* ScV2Al4 (I4/mmm), (321) surface: r2SCAN surface formation energy 1.93 J/m2
* RuRh2 (I4/mmm): r2SCAN B$_{0}$ 298 GPa